First-principles data

Within HSE06 hybrid DFT, Li$_{2}$GaAlS$_{4}$ (space group I$\bar{4}$, #82) is found to have an atomic volume of 20.0 Å³ per atom.

NaBa3Ti5Ta3O21 (space group Cmc21) was studied in DFT-LDA, where its atomic volume equals 12.3 Å³ per atom.

InZr$_{4}$S$_{8}$ (space group R$\bar{3}$m, #166) was studied in r2SCAN meta-GGA, where its atomic volume equals 26.7 Å³ per atom.

Within r2SCAN meta-GGA, IrCuAl$_{2}$ (space group Fm$\bar{3}$m, #225) is found to have an atomic volume of 13.3 Å³ per atom.

Within DFT (PBEsol), Ho$_{6}$ErS$_{8}$ (space group Fm$\bar{3}$m, #225) is found to have an atomic volume of 21.0 Å³ per atom.

Within HSE06 hybrid DFT, Sr$_{2}$GaSbO$_{6}$ (space group R$\bar{3}$, #148) is found to have an atomic volume of 12.2 Å³ per atom.

Ca$_{3}$Ir$_{2}$O$_{9}$ (space group R$\bar{3}$c, #167) was studied in r2SCAN meta-GGA, where its atomic volume equals 11.9 Å³ per atom.

HfSnSi$_{4}$O$_{12}$ (space group C2/c, #15) was studied in r2SCAN meta-GGA, where its atomic volume equals 12.9 Å³ per atom.